Calculated properties

Compound & Space group & System & Method & Mean nearest-neighbour distance [angstrom] & Film thickness t from the outermost nuclear positions [angstrom] & Smallest interatomic separation [angstrom] \\
\hline
V2TiO5 & Cmcm & (010) surface, 9.6 Å film & HSE06 hybrid DFT & 1.884 & 8.862 & 1.789 \\